Computed values

When a Zn atom (bonded to 4 O at 1.91 to 2.03 Å) in a-InGaZnO$_4$ obtained at a quenching rate of 270 K ps⁻¹ (no defects, quench #7) is calculated with r²SCAN with semicore states (remark: such values missed their lab check; a learned potential made the glass), the nuclear quadrupole coupling constant C_Q of ⁶⁷Zn is 19.2 MHz.